Computed values

SOGGA11 predicts that a neutral Mo-on-Pt antisite in Mo2CrPtN (P4/mmm) (30-atom cell, from the pure elements) (remark: doubtful: it includes the strain energy of another functional's geometry) has a formation enthalpy of 0.9 eV.
PET-OMat-S (machine-learned potential) gives a neutral Pt vacancy (next to 3 Se and 3 Te) in PtSeTe (P-3m1) (36-atom cell, from the pure elements) (remark: doubtful: it includes the strain energy of another functional's geometry) a formation enthalpy of 2.3 eV.
GGA-PBEsol gives a neutral titanium monovacancy (14-fold site) in Ti₄GaC₂ (titanium gallium carbide) (#63) (pure-element reservoirs, 42-atom supercell) a formation enthalpy of 4.0 eV.
r²SCAN predicts that a neutral Ti-on-Ga antisite in MgTiGa2 (P4/mmm) (32-atom cell, from the pure elements) has a formation enthalpy of 0.9 eV.
vdW-DF3-opt1 gives a neutral niobium monovacancy (site 2 of 2) in ZrNb₅N₆ (zirconium niobium nitride) (#155) (pure-element reservoirs, 48-atom supercell) (remark: doubtful: it includes the strain energy of another functional's geometry) a formation enthalpy of 2.1 eV.
PET-OMat-S (machine-learned potential) predicts that a neutral indium monovacancy in Hf-Fe-In compound Hf₃Fe₂In (#123) (pure-element reservoirs, 24-atom supercell) has a formation enthalpy of 2.1 eV.
HSE gives a neutral Mo vacancy in TaMoC2 (P-3m1) (36-atom cell, from the pure elements) (remark: doubtful: it includes the strain energy of another functional's geometry) a formation enthalpy of 5.3 eV.
SOGGA11 gives a neutral oxygen interstitial defect in Ta-Pd-Al compound TaPd₆Al (#123) (pure-element reservoirs, 32-atom supercell) a formation enthalpy of 0.3 eV.
PET-OMAD-S (machine-learned potential) gives a neutral arsenic monovacancy in RuAsO₄ (#109) (pure-element reservoirs, 24-atom supercell) a formation enthalpy of 2.8 eV.
r²SCAN gives a neutral gallium monovacancy (site 2 of 2) in InGa₆AlN₈ (indium gallium aluminum nitride) (#115) (pure-element reservoirs, 32-atom supercell) a formation enthalpy of 7.2 eV.
r²SCAN predicts that a neutral oxygen monovacancy (4-fold site) in Pm₂O₃ (promethium oxide) (#164) (O-rich limit, 30-atom supercell) has a formation enthalpy of 6.9 eV.
PET-OMat-S (machine-learned potential) gives a neutral lanthanum antisite on the ruthenium site (site 1 of 3) in La₂Ru₃RhGe₄ (lanthanum ruthenium rhodium germanide) (#115) (pure-element reservoirs, 30-atom supercell) a formation enthalpy of 2.5 eV.
r²SCAN predicts that a neutral lanthanum monovacancy in LaHfNbN₃ (lanthanum hafnium niobium nitride) (#11) (pure-element reservoirs, 24-atom supercell) has a formation enthalpy of 4.1 eV.
SevenNet-l3i5 (machine-learned potential) predicts that a neutral oxygen interstitial in AuMgSe₂O₆ (#2) (pure-element reservoirs, 30-atom supercell) has a formation enthalpy of -0.1 eV.
GGA-PBEsol predicts that a neutral Ge vacancy (next to 2 Ge, 1 Mo and 5 Pt) in MoPt2SiGe2 (Pmc21) (24-atom cell, from the pure elements) has a formation enthalpy of 2.4 eV.
optB88-vdW gives a neutral boron interstitial defect in NbMo₃As₆ (niobium molybdenum arsenide) (#8) (pure-element reservoirs, 30-atom supercell) (remark: doubtful: it includes the strain energy of another functional's geometry) a formation enthalpy of 0.9 eV.
AM05 predicts that a neutral Ga-on-Zn antisite in ZnGaNO (Pmc21) (32-atom cell, from the pure elements) (remark: doubtful: it includes the strain energy of another functional's geometry) has a formation enthalpy of 0.5 eV.
GGA-PBEsol gives a neutral oxygen monovacancy (site 5 of 6) in ZnLiBO₃ (#2) (pure-element reservoirs, 48-atom supercell) a formation enthalpy of 5.3 eV.
GGA-PBEsol gives a neutral zinc monovacancy (5-fold site) in Ba-Au-Zn-Ga compound Ba₂Au₄Zn₃Ga (#115) (pure-element reservoirs, 30-atom supercell) a formation enthalpy of 0.6 eV.
SG4 predicts that a neutral Ti-on-Mo antisite in TiMoAlN (P-3m1) (32-atom cell, from the pure elements) (remark: doubtful: it includes the strain energy of another functional's geometry) has a formation enthalpy of -2.4 eV.
r2SCAN+rVV10 predicts that a neutral beryllium monovacancy (site 1 of 4) in Be₄CdZn₃Te₈ (beryllium cadmium zinc telluride) (#156) (pure-element reservoirs, 48-atom supercell) has a formation enthalpy of 2.1 eV.
vdW-DF2 gives a neutral barium monovacancy (next to 2 Se and 4 Te) in Ba₄SeTe₃ (#65) (pure-element reservoirs, 32-atom supercell) (remark: doubtful: it includes the strain energy of another functional's geometry) a formation enthalpy of 6.1 eV.
GGA-PBEsol gives a neutral Cu vacancy (11-fold site) in Cu3In2 (P-3m1) (45-atom cell, Cu-rich) a formation enthalpy of 0.3 eV.
GGA-PBEsol predicts that a neutral aluminum antisite on the hafnium site in Hf-Au-Cu-Al compound Hf₃Au₂CuAl₃ (#157) (pure-element reservoirs, 27-atom supercell) has a formation enthalpy of 0.8 eV.
HSE predicts that a neutral Nb-on-Ti antisite in TiNbCSn (P-3m1) (32-atom cell, from the pure elements) (remark: doubtful: it includes the strain energy of another functional's geometry) has a formation enthalpy of 0.6 eV.
OFR2 gives a neutral tantalum antisite on the molybdenum site in Ta-Mo-Cr compound Ta₄MoCr (#123) (pure-element reservoirs, 24-atom supercell) (remark: doubtful: it includes the strain energy of another functional's geometry) a formation enthalpy of 0.7 eV.
HSE gives a neutral gallium antisite on the yttrium site in Mg-Y-Cu-Ga compound Mg₃Y₃Cu₂Ga (#157) (pure-element reservoirs, 27-atom supercell) (remark: doubtful: it includes the strain energy of another functional's geometry) a formation enthalpy of 1.0 eV.
r²SCAN gives a neutral yttrium interstitial in Y-Pd-Ga-Al compound YPdGa₂Al₄ (#123) (pure-element reservoirs, 32-atom supercell) a formation enthalpy of 2.8 eV.
PET-OMat-S (machine-learned potential) predicts that a neutral vanadium monovacancy in Ag₂AuVS₄ (silver gold vanadium sulfide) (#121) (pure-element reservoirs, 32-atom supercell) has a formation enthalpy of 4.8 eV.
r2SCAN+SOC gives a neutral magnesium interstitial in Zn₄Mg₃S₅Se₂ (#160) (pure-element reservoirs, 42-atom supercell) (remark: doubtful: it includes the strain energy of another functional's geometry) a formation enthalpy of 1.8 eV.
r²SCAN gives a neutral Sn-on-Se antisite (next to 2 In and 2 Sn) in In3Sn3Se8 (R-3m) (28-atom cell, from the pure elements) a formation enthalpy of 0.3 eV.
HSE gives a neutral Ag-on-Sn antisite (site 1 of 2) in Pd12AgSn3 (P4/mmm) (32-atom cell, from the pure elements) (remark: doubtful: it includes the strain energy of another functional's geometry) a formation enthalpy of 2.3 eV.